## Tl4H3F, sheet
MS2 results
remark: doubtful: the cell and its end members may not have kept one structure
mixing energy relative to isostructural TlF and TlH sheets: 3.888 meV per atom